La2PSe in P4/mmm was studied in rSCAN (remark: doubtful: it includes the strain energy of another functional's geometry), where its alloy formation enthalpy from the Fm-3m parent compounds LaSe and LaP equals -50.72 meV per atom.